Simulation summary

Formula & Symmetry & System & measured & Functional & Remark & Result \\
\hline
SnIn$_{2}$O$_{5}$ & No. 63 & - & - & HSE06 & - & computed E$_{g}$^dir 3.03 eV; computed band gap including spin-orbit coupling 2.92 eV \\
CaZn2F6 & Pnma & ion: Mn2+ & - & r2SCAN+U, scaled to measurement & - & Mn²⁺ luminescence energy from r2SCAN+U 2.066 eV \\
SrAu2GeSe4 & C2221 & - & - & r2SCAN+rVV10 & - & D$_{calc}$ 7.07 g/cm³; decomposition energy (negative if stable) 11 meV/atom; energy of cohesion 3.78 eV/atom \\
V$_{2}$SiO$_{7}$ & No. 205 & interstitial Cl atom ($\mathrm{Cl_{i}}$) & - & r2SCAN & - & Cl binding energy (one added atom) -2.10 eV; ΔV$_{rel}$(Cl_i) 7.0 Å³; total magnetic moment of the cell with one extra Cl atom relative to the pristine cell 1 μB \\
Ir$_{3}$Ni$_{4}$ & No. 139 & - & - & r2SCAN & - & computed band gap 0.00 eV \\
chalcopyrite BeSnAs2 & I-42d & - & - & HSE06 & - & computed band gap 1.33 eV \\
Ga11Si36C36SbN12 & Cm & - & - & HSE06 & - & computed band gap including spin-orbit coupling 1.33 eV \\
RhSbSe & P213 & - & density = 8.56 g/cm³ (pyrite type, 298 K, ordered, X-ray density) & r2SCAN+rVV10 & - & D$_{calc}$ 8.46 g/cm³; decomposition energy (negative if stable) -133 meV/atom; energy of cohesion 4.42 eV/atom \\
Ir$_{3}$NiPr$_{2}$ & No. 166 & (20$\bar{2}$5) slab, NSP calculation & - & r2SCAN & - & surface energy per unit area 1.67 J m-2 \\
ZnRhTi & No. 164 & - & - & r2SCAN & - & total magnetic moment per atom 0.00 μB/atom \\
BaK$_{4}$I$_{6}$ & No. 63 & (025) slab & - & r2SCAN+rVV10 & may be polar & surface energy per unit area 0.28 J m-2 \\
Ag$_{3}$YTe$_{3}$ & No. 148 & - & - & r2SCAN & - & D$_{calc}$ 6.78 g/cm³; decomposition energy (negative if stable) 9 meV/atom; energy of cohesion 3.45 eV/atom \\
CuTi$_{4}$N$_{2}$ & No. 63 & (023) slab & - & r2SCAN & - & work function Φ 3.68 eV \\
CaCu3V4O12 & Im-3 & neutral O vacancy, O-rich & - & r2SCAN & - & formation energy 3.48 eV \\
Zr6CN2 & P-31m & (2-1-11) surface & - & r2SCAN & - & surface energy per unit area 1.64 J m-2 \\
Cd$_{3}$Ag$_{8}$CaSi$_{4}$Te$_{8}$Se$_{8}$ & No. 5 & - & - & r2SCAN+rVV10 & - & D$_{calc}$ 5.53 g/cm³; decomposition energy (negative if stable) 85 meV/atom; energy of cohesion 3.25 eV/atom \\